Computed values

ZrNbSe$_4$ (P2/m)
functional: r²SCAN+rVV10
mean Bader atomic volume of zirconium: 13.2 Å3
mean Bader atomic volume of niobium: 13.7 Å3
mean Bader atomic volume of selenium: 28.7 Å3

cesium yttrium diphosphate (P2$_1$/c)
functional: DFT-r2SCAN
mean Bader atomic volume of cesium: 37.1 Å3
mean Bader atomic volume of yttrium: 12.6 Å3
mean Bader atomic volume of phosphorus: 2.8 Å3
mean Bader atomic volume of oxygen: 17.6 Å3

CsLiZrBr$_6$ (P$\bar{3}$1c)
functional: r²SCAN+rVV10
mean Bader atomic volume of cesium: 39.4 Å3
mean Bader atomic volume of lithium: 3.8 Å3
mean Bader atomic volume of zirconium: 12.7 Å3
mean Bader atomic volume of bromine: 39.8 Å3

TiNiP (P2$_1$/m)
functional: DFT-r2SCAN
mean Bader atomic volume of titanium: 9.5 Å3
mean Bader atomic volume of nickel: 11.3 Å3
mean Bader atomic volume of phosphorus: 16.3 Å3

Ba2LaInTe5 (Cmc21)
functional: r²SCAN+rVV10
mean Bader atomic volume of barium: 28.9 Å3
mean Bader atomic volume of lanthanum: 23.6 Å3
mean Bader atomic volume of indium: 23.6 Å3
mean Bader atomic volume of tellurium: 46.4 Å3

YbGa2Se4 (Cccm)
functional: r²SCAN+rVV10
mean Bader atomic volume of ytterbium: 17.8 Å3
mean Bader atomic volume of gallium: 13.4 Å3
mean Bader atomic volume of selenium: 31.3 Å3

ScZr$_2$Zn (P4mm)
functional: DFT-r2SCAN
mean Bader atomic volume of scandium: 13.8 Å3
mean Bader atomic volume of zirconium: 23.4 Å3
mean Bader atomic volume of zinc: 23.6 Å3

BaZnZr2N4 (Cmcm)
functional: DFT-r2SCAN
mean Bader atomic volume of barium: 21.5 Å3
mean Bader atomic volume of zinc: 9.4 Å3
mean Bader atomic volume of zirconium: 11.3 Å3
mean Bader atomic volume of nitrogen: 14.4 Å3

Rb2InP (Amm2)
functional: r²SCAN+rVV10
mean Bader atomic volume of rubidium: 32.4 Å3
mean Bader atomic volume of indium: 41.1 Å3
mean Bader atomic volume of phosphorus: 42.1 Å3

Ba$_5$Hf$_2$N$_6$ (P$\bar{1}$)
functional: DFT-r2SCAN
mean Bader atomic volume of barium: 27.0 Å3
mean Bader atomic volume of hafnium: 13.2 Å3
mean Bader atomic volume of nitrogen: 19.8 Å3

Ca6SnO8 (Fm-3m)
functional: DFT-r2SCAN
mean Bader atomic volume of calcium: 11.9 Å3
mean Bader atomic volume of tin: 10.1 Å3
mean Bader atomic volume of oxygen: 16.6 Å3

NaAg$_2$OsCl$_8$ (P2/m)
functional: r²SCAN+rVV10
mean Bader atomic volume of sodium: 9.0 Å3
mean Bader atomic volume of silver: 19.0 Å3
mean Bader atomic volume of osmium: 13.3 Å3
mean Bader atomic volume of chlorine: 27.6 Å3

MgTiPt$_{14}$ (P4/mmm)
functional: DFT-r2SCAN
mean Bader atomic volume of magnesium: 4.8 Å3
mean Bader atomic volume of titanium: 8.6 Å3
mean Bader atomic volume of platinum: 16.4 Å3

Fr$_6$At$_2$Br$_3$ (C2/m)
functional: r²SCAN+rVV10
mean Bader atomic volume of francium: 53.9 Å3
mean Bader atomic volume of astatine: 70.8 Å3
mean Bader atomic volume of bromine: 50.3 Å3

C$_{17}$H$_{13}$BrO$_2$Se (P$\bar{1}$)
functional: r²SCAN+rVV10
mean Bader atomic volume of carbon: 10.7 Å3
mean Bader atomic volume of hydrogen: 6.2 Å3
mean Bader atomic volume of oxygen: 16.7 Å3
mean Bader atomic volume of selenium: 18.2 Å3
mean Bader atomic volume of bromine: 33.3 Å3

CsHgBr$_3$ (P3$_1$21)
functional: r²SCAN+rVV10
mean Bader atomic volume of cesium: 41.1 Å3
mean Bader atomic volume of mercury: 22.1 Å3
mean Bader atomic volume of bromine: 38.7 Å3

AlMn$_2$YSr$_2$O$_7$ (#46)
functional: r²SCAN+U
mean Bader atomic volume of strontium: 17.1 Å3
mean Bader atomic volume of yttrium: 12.8 Å3
mean Bader atomic volume of manganese: 10.7 Å3
mean Bader atomic volume of aluminum: 3.6 Å3
mean Bader atomic volume of oxygen: 15.3 Å3

C15H11NO3 (P-1)
functional: r²SCAN+rVV10
mean Bader atomic volume of carbon: 9.6 Å3
mean Bader atomic volume of hydrogen: 5.7 Å3
mean Bader atomic volume of oxygen: 17.0 Å3
mean Bader atomic volume of nitrogen: 10.9 Å3

PtTi$_2$Te$_6$ (P$\bar{3}$1m)
functional: r²SCAN+rVV10
mean Bader atomic volume of platinum: 20.2 Å3
mean Bader atomic volume of titanium: 10.9 Å3
mean Bader atomic volume of tellurium: 35.2 Å3

SrPd$_2$Sn$_2$ (I4/mmm)
functional: DFT-r2SCAN
mean Bader atomic volume of strontium: 20.2 Å3
mean Bader atomic volume of palladium: 23.8 Å3
mean Bader atomic volume of tin: 25.8 Å3

manganese tetrathiomolybdate (P$\bar{6}$m2)
functional: r²SCAN+rVV10
mean Bader atomic volume of manganese: 9.1 Å3
mean Bader atomic volume of molybdenum: 12.5 Å3
mean Bader atomic volume of sulfur: 21.3 Å3

Rb5I4Cl (Immm)
functional: r²SCAN+rVV10
mean Bader atomic volume of rubidium: 30.5 Å3
mean Bader atomic volume of iodine: 63.0 Å3
mean Bader atomic volume of chlorine: 44.5 Å3

BaRh$_2$Ga$_5$ (Immm)
functional: DFT-r2SCAN
mean Bader atomic volume of barium: 26.3 Å3
mean Bader atomic volume of rhodium: 21.3 Å3
mean Bader atomic volume of gallium: 17.9 Å3

Y$_{11}$Mg$_9$Ni$_4$ (Cmmm)
functional: DFT-r2SCAN
mean Bader atomic volume of yttrium: 21.2 Å3
mean Bader atomic volume of magnesium: 23.0 Å3
mean Bader atomic volume of nickel: 33.9 Å3